Simulation summary

A N substitutional on Se (site 3 of 3) in a sheet of ordered InTe<sub>0.25</sub>Se<sub>0.375</sub>S<sub>0.375</sub> (1 out of 6) was studied in TASK, where its net spin magnetization integrated over the cell equals 1 μ_B and its maximum spin magnetic moment on a single atom equals 0.546 μ_B.
Within r2SCAN+D3(BJ)-ATM, Bi substituting for Cd in Cu2CdSiS4 (Pmn21) (1 in 4) is found to have a net spin magnetization integrated over the cell of 1 μ_B and a maximum spin magnetic moment on a single atom of 0.230 μ_B.
A neutral vacancy on the N sublattice (site 1 of 5) in ordered Ga<sub>0.4</sub>Al<sub>0.6</sub>N (R3m) (40-site supercell) was studied in optB88-vdW (remark: doubtful), where its net spin magnetization integrated over the cell equals 0.120 μ_B and its maximum spin magnetic moment on a single atom equals 0.016 μ_B.
Within GGA-PBEsol, a Pt substitutional on Ta in Ca<sub>2</sub>Ta<sub>2</sub>O<sub>7</sub> (calcium pyrotantalate) (Fd-3m) (1 out of 8) is found to have a net spin magnetization integrated over the cell of 1 μ_B and a maximum spin magnetic moment on a single atom of 0.157 μ_B.